Computed values

With r²SCAN, we obtain for Ga substituting for B in MgRh2PtB (space group No. 123) (1 in 8) a density of electronic states g(E) within roughly 0.4 eV on either side of the Fermi level of 0.622 states/eV per atom.
With GGA-PBEsol, we obtain for C substituting for N (site 3 of 4) in Zr3Ti5N8 (space group No. 166) (4.17% C) a density of electronic states g(E) within roughly 0.4 eV on either side of the Fermi level of 0.370 states/eV per atom.
Calculations on CrZn6 (space group No. 139) with LDA yield a density of electronic states g(E) within roughly 0.4 eV on either side of the Fermi level of 0.573 states/eV per atom and a maximum atom-resolved spin moment of 0.844 μ_B.
With BLYP, we obtain for a neutral Sr-site vacancy (next to 6 Pt) in Sr4Pt3Ga (space group No. 25) (32-atom cell) a density of electronic states g(E) within roughly 0.4 eV on either side of the Fermi level of 0.462 states/eV per atom.
With LDA, we obtain for a neutral Ga-site vacancy (site 1 of 4) in Y2AgGa9 (space group No. 123) (24-atom cell) a density of electronic states g(E) within roughly 0.4 eV on either side of the Fermi level of 0.377 states/eV per atom.
Calculations on SrSnZnSb2 (space group Cmc21) with GGA-PBEsol yield a density of electronic states g(E) within roughly 0.4 eV on either side of the Fermi level of 0.192 states/eV per atom.
Calculations on Hf substituting for Nb in η-Nb3Cr3C (1 in 12) with HSE06 (remark: doubtful: the average over energy may be far from the value at the Fermi level itself, and can even change the other way) yield a density of electronic states g(E) within roughly 0.4 eV on either side of the Fermi level of 0.383 states/eV per atom.
Calculations on Sn substituting for Si (next to 5 Si, 1 Ta and 4 W) in TaW2Mo2Si10 (space group No. 139) (2.5% Sn) with SOGGA11 yield a density of electronic states g(E) within roughly 0.4 eV on either side of the Fermi level of 0.180 states/eV per atom.
With rVV10, we obtain for a neutral Te vacancy (site 2 of 5) in Hf2Pt3Se5Te5 (space group P1) (30-atom cell) a density of electronic states g(E) within roughly 0.4 eV on either side of the Fermi level of 0.294 states/eV per atom.
With SOGGA, we obtain for neutral interstitial Ta in HfTa3C2 (space group No. 194) (48-atom cell) a density of electronic states g(E) within roughly 0.4 eV on either side of the Fermi level of 0.539 states/eV per atom.
With HSE06, we obtain for Ge3SiC (space group No. 8) a density of electronic states g(E) within roughly 0.4 eV on either side of the Fermi level of 0.019 states/eV per atom.
Calculations on CuAu2Te4 (space group C2/m) with HSE06 yield a density of electronic states g(E) within roughly 0.4 eV on either side of the Fermi level of 0.422 states/eV per atom.
With HSE06+D3(BJ), we obtain for Ga substituting for Pd in PdNb2S4Se2 (space group No. 12) (1 in 5) a density of electronic states g(E) within roughly 0.4 eV on either side of the Fermi level of 0.116 states/eV per atom.
With r²SCAN, we obtain for Ta8Rh2GaSn (space group No. 89) a density of electronic states g(E) within roughly 0.4 eV on either side of the Fermi level of 0.818 states/eV per atom.
With r2SCAN+D3(BJ), we obtain for AuCuSn2 (space group No. 1) a density of electronic states g(E) within roughly 0.4 eV on either side of the Fermi level of 0.355 states/eV per atom.
With HSE06, we obtain for Cu substituting for Al in L21 Co2FeAl (1 in 8) a density of electronic states g(E) within roughly 0.4 eV on either side of the Fermi level of 0.200 states/eV per atom, a spin polarization ratio near the Fermi energy of 24.25 %, a net spin magnetization integrated over the cell of 44 μ_B and a maximum atom-resolved spin moment of 3.177 μ_B.
Calculations on Nb10LiGa7 (space group No. 1) (middle pair) with GGA-PBEsol yield a density of electronic states g(E) within roughly 0.4 eV on either side of the Fermi level of 0.578 states/eV per atom.
Calculations on Pd4Al7Co (space group No. 38) (middle pair) with HSE06 yield a density of electronic states g(E) within roughly 0.4 eV on either side of the Fermi level of 0.343 states/eV per atom, a spin polarization ratio near the Fermi energy of -4.79 %, a net spin magnetization integrated over the cell of 3.878 μ_B and a maximum atom-resolved spin moment of 2.061 μ_B.
With mTASK, we obtain for a neutral Nb-on-W antisite (next to 4 Nb and 4 W) in Nb3W4 (space group R-3m) (28-atom cell) a density of electronic states g(E) within roughly 0.4 eV on either side of the Fermi level of 0.562 states/eV per atom.
Calculations on Bi substituting for Se (site 2 of 2) in NbSe2 (space group P63/mmc) (1 in 32) with GFN1-xTB (tight binding) (remark: doubtful: the cells may differ in a second way, such as a distortion that only some of them made, so their differences needn't come from the stated change) yield a density of electronic states g(E) within roughly 0.4 eV on either side of the Fermi level of 0.989 states/eV per atom.
With HSE06, we obtain for Lu substituting for Y (14-fold site) in Mg3Y4Ir (space group No. 123) (1 in 16) a density of electronic states g(E) within roughly 0.4 eV on either side of the Fermi level of 0.606 states/eV per atom.
Calculations on Te substituting for S (next to 1 Ag, 2 In and 1 Sn) in AgIn3Sn2S8 (space group No. 160) (1 in 16) with r²SCAN yield a density of electronic states g(E) within roughly 0.4 eV on either side of the Fermi level of 0.088 states/eV per atom.
With GGA-PBEsol, we obtain for Mn substituting for Co in NbIrCo2 (space group P4/mmm) (1 in 16) a density of electronic states g(E) within roughly 0.4 eV on either side of the Fermi level of 0.883 states/eV per atom, a spin polarization ratio near the Fermi energy of -0.78 %, a net spin magnetization integrated over the cell of 1.103 μ_B and a maximum atom-resolved spin moment of 1.621 μ_B.
With GGA-PBEsol, we obtain for a neutral Pt vacancy (site 2 of 5) in Y3TaPt12 (space group P4/mmm) (32-atom cell) a density of electronic states g(E) within roughly 0.4 eV on either side of the Fermi level of 0.467 states/eV per atom.
Calculations on Ag substituting for Cu (3-fold site) in Ca2LaCu4Si4 (space group No. 12) (1 in 12) with r²SCAN yield a density of electronic states g(E) within roughly 0.4 eV on either side of the Fermi level of 0.414 states/eV per atom.
Calculations on In substituting for Al in LuAuAl (space group No. 157) (1 in 9) with HSEsol yield a density of electronic states g(E) within roughly 0.4 eV on either side of the Fermi level of 0.396 states/eV per atom.
With LDA, we obtain for Al substituting for Mg (next to 3 In, 3 Ir, 4 Mg and 1 Ni) in Mg4IrNiIn2 (space group No. 187) (25% Al) a density of electronic states g(E) within roughly 0.4 eV on either side of the Fermi level of 0.389 states/eV per atom.
With HSE06, we obtain for a neutral Ti-site vacancy (site 2 of 4) in Ti2SiMoC4 (space group No. 156) (48-atom cell) (remark: doubtful: the average over energy may be far from the value at the Fermi level itself, and can even change the other way) a density of electronic states g(E) within roughly 0.4 eV on either side of the Fermi level of 0.281 states/eV per atom.
With r²SCAN, we obtain for As substituting for P in V3P (space group No. 223) (1 in 8) a density of electronic states g(E) within roughly 0.4 eV on either side of the Fermi level of 0.726 states/eV per atom.
Calculations on Sr2Rh4Sn3Bi (space group No. 115) with r²SCAN yield a density of electronic states g(E) within roughly 0.4 eV on either side of the Fermi level of 0.565 states/eV per atom.
Calculations on Ca3Zn9InGa2 (space group No. 42) with BEEF-vdW yield a density of electronic states g(E) within roughly 0.4 eV on either side of the Fermi level of 0.414 states/eV per atom.
With GGA-PBEsol, we obtain for SnGe3 (space group R-3m) a density of electronic states g(E) within roughly 0.4 eV on either side of the Fermi level of 0.083 states/eV per atom.